When TiMn₆Al₃As₃ in P6̄m2 is calculated with TPSS, the density of states within about 0.4 eV of the Fermi level is 0.596 states/eV per atom, the spin polarisation near the Fermi level is 6.20 % and the largest spin moment on one atom is 2.076 μB.